DFT-r2SCAN run on V5Se8 in C2/m, monoclinic finished: V 3d contribution to N(EF) in states per eV per V atom = 0.13, Se 4p contribution to N(EF) in states per eV per Se atom = 0.017
DFT-r2SCAN run on SrLa4Al5 in P4/mmm, tetragonal finished: formation energy per atom = -0.3 eV per atom
DFT-r2SCAN run on Y2AgS in Cmcm, orthorhombic finished: Y 4d orbital occupancy per atom = 2.1, EF-referenced center of mass of the occupied Y 4d partial DOS = -2.69 eV, Ag 4d orbital occupancy per atom = 9.7, EF-referenced center of mass of the occupied Ag 4d partial DOS = -5.52 eV, S 3p orbital occupancy per atom = 4.7, EF-referenced center of mass of the occupied S 3p partial DOS = -5.26 eV
r²SCAN with spin–orbit coupling run on SiO2 in Imma finished: spin-orbit-induced spin splitting in the valence band = 0.00 meV, valence-band spin-splitting strength αv = 0.00 eV Å, energy separation of the spin-split conduction bands = 0.00 meV, SOC-induced spin-splitting parameter α (conduction band) = 0.00 eV Å
DFT-r2SCAN run on La2NiZn3Ge4 in P-4m2, tetragonal finished: magnitude of the Ni quadrupole coupling constant = 2.55 MHz, highest Ni NQR frequency = 1.28 MHz
DFT-r2SCAN run on Sc4CuAl12 in Im-3m, cubic finished: density of states at the Fermi energy = 0.35 per eV per atom
DFT-r2SCAN run on Ru4Ir5 in I4/mmm, tetragonal finished: calculated band gap with SOC = 0.00 eV
r²SCAN+U run on UPu2F8 in C2/m, monoclinic finished: density of states at the Fermi energy = 0.88 per eV per atom
r²SCAN+rVV10 run on TlAuZrSe3 in P21/m finished: Tl 6s orbital occupancy per atom = 1.9, occupied Tl 6s band center relative to the valence band maximum = -4.84 eV, Tl 6p orbital occupancy per atom = 1.0, Au 5d orbital occupancy per atom = 9.6, occupied Au 5d band center relative to the valence band maximum = -4.29 eV, Zr 4d orbital occupancy per atom = 2.7
DFT-r2SCAN run on YbHfP2 in R-3m, rhombohedral finished: volume = 20 Å3/atom
r²SCAN+rVV10 run on Rb3UNp2Se6 in C2/m finished: average net Bader charge per Rb atom = 0.79 e, average net Bader charge per U atom = 1.86 e, average net Bader charge per Np atom = 1.78 e, average net Bader charge per Se atom = -1.30 e
r²SCAN+rVV10 run on C8H16Br4S4Sn in Cmcm finished: energy above the convex hull = 46 meV/atom, cohesive energy = 3.88 eV per atom, density ρ = 2.67 g/cm³, formation energy per atom including spin-orbit coupling = -0.222 eV per atom
DFT-r2SCAN run on Ca3Pd8Ag in R3m, rhombohedral finished: interband part of Im ε(ω) at a photon energy of 3 eV = 9.5, interband part of Im ε(ω) at a photon energy of 5 eV = 5.0
r²SCAN+rVV10 run on InSiSe3 in P-31m, trigonal finished: E(VB) − E(VB−1) = 0.00 eV
DFT-r2SCAN run on ZrTi5Ga3 in P6_3/mcm, hexagonal finished: Vzz(Zr) = 7.68 ×10²¹ V/m², EFG asymmetry parameter η at the Zr site = 0.00, magnitude of the Zr quadrupole coupling constant = 32.7 MHz, highest Zr NQR frequency = 9.80 MHz, Vzz(Ga) = -3.05 ×10²¹ V/m², EFG asymmetry parameter η at the Ga site = 0.92
DFT-r2SCAN run on Ti3NiIr2InAl2 in Amm2 finished: average imaginary part of the interband relative permittivity (800–2500 nm) = 32
DFT-r2SCAN run on AgZnGa in C2/m, monoclinic finished: Vzz(Ag) = -4.50 ×10²¹ V/m², EFG asymmetry parameter η at the Ag site = 0.59, Vzz(Zn) = 1.29 ×10²¹ V/m², EFG asymmetry parameter η at the Zn site = 0.97, magnitude of the Zn quadrupole coupling constant = 3.80 MHz, highest Zn NQR frequency = 1.01 MHz
r²SCAN+rVV10 run on C10H18I2O4Sn in C2/c, monoclinic finished: formation energy per atom = -0.4 eV per atom
DFT-r2SCAN run on SrNiZnGa in R3m, rhombohedral finished: λ_dip (reflectance) = 520 nm, reflectance at the local minimum of the reflection spectrum = 47 %
r²SCAN+rVV10 run on C8H11N5O4 in P-1 finished: volume = 9 Å3/atom
DFT-HSE06 run on RbKAgSb in P2_1/m, monoclinic finished: calculated Eg = 1.7 eV
DFT-r2SCAN run on Y2RhIn3 in Pmm2, orthorhombic finished: perceptual lightness L* = 77, CIE a* = 2, CIELAB yellow-blue coordinate b* = 4, CIELAB chroma C* = 4
DFT-r2SCAN run on BaGaAl in C2, monoclinic finished: formation energy per atom = -0.4 eV per atom
r²SCAN+rVV10 run on C6H12BNO6 in C2221 finished: formation energy per atom = -0.8 eV per atom